First-principles data

r2SCAN+rVV10 predicts that a Sc substitutional on Mg in rocksaline MgMoN2 (sublattice concentration 1/8) (remark: doubtful: the moment doesn't fit the electron count, so bands are partly filled on this k-mesh) has a net spin moment of the cell of 0.888 μB and a largest spin moment on one atom of 0.084 μB.
r2SCAN predicts that a neutral C-site vacancy (site 2 of 3) in C6Si5Sn (P-4m2, no. 115) (48 atoms per supercell) (remark: doubtful) has a net spin moment of the cell of 0.275 μB and a largest spin moment on one atom of 0.021 μB.
r2SCAN gives Te substituting for I in BaH4O2I2 (C2/c) (1 in 8) a net spin moment of the cell of 1 μB and a largest spin moment on one atom of 0.430 μB.
PBEsol gives a neutral P-on-Cr antisite in CrPO5 (Cc) (28-atom cell) a net spin moment of the cell of 3 μB and a largest spin moment on one atom of 0.805 μB.
SOGGA gives a neutral Mg-site vacancy in ordered Mg0.5Hg0.5S (I-42d, no. 122) (40 atoms per supercell) (remark: doubtful: the moment doesn't fit the electron count, so bands are partly filled on this k-mesh) a net spin moment of the cell of 1.244 μB and a largest spin moment on one atom of 0.107 μB.
HSE06 gives a neutral Mn vacancy in MnTe2 (Cmcm) (24-atom cell) a net spin moment of the cell of 3.676 μB and a largest spin moment on one atom of 4.107 μB.
PBEsol predicts that a Zn substitutional on Ge in ilmenite-type GeMgO3 (R-3, no. 148) (sublattice concentration 1/8) has a net spin moment of the cell of 2 μB and a largest spin moment on one atom of 0.218 μB.
AK13 predicts that a neutral C interstitial in SnSi6C7 (R3) (28-atom cell) has a net spin moment of the cell of 2 μB and a largest spin moment on one atom of 0.416 μB.
r2SCAN+rVV10 gives P substituting for Te (site 1 of 3) in Ga4Al4Te3Se5 (P3m1) (1 in 9) (remark: doubtful: the moment doesn't fit the electron count, so bands are partly filled on this k-mesh) a net spin moment of the cell of 0.772 μB and a largest spin moment on one atom of 0.164 μB.
HSE06 gives a Cd substitutional on Ga (site 2 of 2) in BGa3P4 (P-4m2, no. 115) (sublattice concentration 1/12) (remark: doubtful) a net spin moment of the cell of 1 μB.
mTASK predicts that a Te substitutional on Ta in orthorhombic LaO4Ta (sublattice concentration 1/4) has a net spin moment of the cell of 0.998 μB and a largest spin moment on one atom of 0.238 μB.
HISS gives Cr substituting for Ti (site 2 of 2) in gamma-Ti3O5 (C2/c) (1 in 12) a net spin moment of the cell of 0.000 μB and a largest spin moment on one atom of 2.595 μB.
PBEsol predicts that an Al substitutional on Co in Ac2CoO6Sn (C2/m, no. 12) (sublattice concentration 1/4) (remark: not the ground state) has a net spin moment of the cell of 8 μB and a largest spin moment on one atom of 2.291 μB.
r2SCAN gives Pb substituting for In in CaInCl3 (Cmcm) (1 in 6) a net spin moment of the cell of 1 μB and a largest spin moment on one atom of 0.344 μB.
r2SCAN gives an Ag substitutional on Sn in Ruddlesden-Popper Ba2O4Sn (sublattice concentration 1/5) a net spin moment of the cell of 1 μB and a largest spin moment on one atom of 0.331 μB.
PBEsol+SOC gives a Ni substitutional on Sc in monoclinic wolframite NbO4Sc (sublattice concentration 1/4) a net spin moment of the cell of 1.011 μB, a largest spin moment on one atom of 0.795 μB and a largest orbital moment on one atom, in size of 0.068 μB.